Calculated properties

When a vanadium dopant on a Si site paired with a F interstitial in 4H-SiC (4H polytype, charge -1, spin 1/2, on the hexagonal site of Si, about Cs symmetry, nucleus: Si with 1 F at 1.88 Å and 4 C at 1.91 to 1.94 Å, 3.08 Å from the atom with the most spin, mean of 2 alike) is calculated with DD-PBE0 on HSE06 geometries (remark: a mean over unlike nuclei or directions; the isotropic part lacks core polarization), the ²⁹Si Fermi contact term is -27.4 MHz and the ²⁹Si dipolar hyperfine coupling T (A∥ = a_iso + 2T) is -1.89 MHz. We ran DD-PBE0 on HSE06 geometries on substitutional Pt paired with substitutional Se in Si (charge 0, spin 1, about C3v symmetry, nucleus: Si with 4 Si at 2.35 to 2.36 Å, 6.0 Å from the atom with the most spin, mean of 3 alike) (remark: the ground state is unsure; sensitive to the k-mesh; the isotropic part lacks core polarization) and found that its ²⁹Si Fermi contact term is -4.86 MHz and its ²⁹Si dipolar hyperfine coupling T (A∥ = a_iso + 2T) is -0.94 MHz.